DFT results

TaC [F-43m], (110) surface, 6.8 Å film by r²SCAN+rVV10 → ionization energy 4.39 eV
In2GaAlSb2As2 [Cm] by GGA-PBEsol → energy of mixing from In2GaAlSb4 and In2GaAlAs4 in the Cm structure 17.38 meV/atom